Simulation summary

compound  space group  functional  remark  result
Hf5GaSn3  P63/mcm  r2SCAN meta-GGA  -  average Bader volume of Hf 16.6 Å^3; average Bader volume of Ga 20.2 Å^3; average Bader volume of Sn 27.6 Å^3
TmCuAl  P-62m  r2SCAN meta-GGA  -  worst-axis ρ_0λ 16.1 ×10⁻¹⁶ Ω m²
AgIn3P2Se2  P-4m2  r²SCAN+rVV10  -  elastic stiffness constant C11 99.1 GPa; elastic stiffness constant C12 32.8 GPa; elastic stiffness constant C13 51.8 GPa; elastic stiffness constant C33 81.5 GPa; elastic stiffness constant C44 22.2 GPa; elastic stiffness constant C66 13.1 GPa
Rh3Te8  R-3  r²SCAN+rVV10  -  real permittivity ε′ at 633 nm 11; absorptive part ε_2 of the complex permittivity for 633 nm light 22
BaLaCuSi3  Fmmm  r2SCAN meta-GGA  -  density of states at the Fermi level 0.51 per eV per atom
Ti3NiIr2Zn2Al  Amm2  r2SCAN meta-GGA  -  formation energy from the elements -0.67 eV per atom
Rb3Na2PuF9  P-3m1  r²SCAN+U  -  total magnetic moment per atom 0.27 μB per atom
Ru4Zn3  I4/mmm  r2SCAN meta-GGA  -  total magnetic moment per atom 0.00 μB per atom
Ca3Zn4Ge2  C2/m  r2SCAN meta-GGA  -  ε_2 at 0.5 eV excluding the intraband (Drude) term 12; ε_2 at 0.75 eV excluding the intraband (Drude) term 13; ε_2 at 1 eV excluding the intraband (Drude) term 14; ε_2 at 1.25 eV excluding the intraband (Drude) term 26; ε_2 at 1.5 eV excluding the intraband (Drude) term 28; ε_2 at 2 eV excluding the intraband (Drude) term 19
ordered Zr0.5Ti0.5Zn  P4/mmm  r2SCAN meta-GGA  -  magnitude of e²qQ/h at the Ti site 2.84 MHz; highest NQR transition frequency for Ti 0.608 MHz; EFG tensor eigenvalue V_zz for Zn -0.34 ×10²¹ V/m²; electric field gradient asymmetry η at the zinc nucleus 0.00; magnitude of e²qQ/h at the Zn site 0.999 MHz; highest NQR transition frequency for Zn 0.300 MHz
BaZn3Sb3  R-3  r²SCAN+rVV10  -  shortest Zn–Sb bond length 2.68 Å; shortest Ba–Sb bond length 3.45 Å
Li2Zr2Ni2GaAl  P-4m2  r2SCAN meta-GGA  -  Zr 4d orbital occupancy per atom 3.3; zirconium 4d band centre (filled states only, valence band top at zero) -1.59 eV; Ni 3d orbital occupancy per atom 8.8; nickel 3d band centre (filled states only, valence band top at zero) -1.76 eV; Ga 4s orbital occupancy per atom 1.2; gallium 4s band centre (filled states only, valence band top at zero) -6.43 eV
Mg5CuGa2  P63/mmc  r2SCAN meta-GGA  metallic, and in good metals electrons carry most of the heat  bulk/shear modulus ratio 1.67; speed of longitudinal sound waves 5.38 km/s; speed of sound (transverse waves) 3.11 km/s; average elastic wave velocity v_m 3.45 km/s; Debye temperature θ_D 382 K; κ_ph,min 0.89 W/(m·K)
Y2CoRh  P4/mmm  r2SCAN meta-GGA  -  Y-4d N(E_F) per eV per Y atom 0.29; Co-3d N(E_F) per eV per Co atom 0.19; Rh-4d N(E_F) per eV per Rh atom 0.32
ordered MnSb0.5As0.5  P-6m2  r2SCAN meta-GGA  -  magnetic moment at the Mn site 3.84 μB; magnetic moment at the Sb site -0.19 μB; magnetic moment at the As site -0.15 μB
CsGaSnS4  P21/m  r²SCAN+rVV10  -  formation energy from the elements -0.89 eV per atom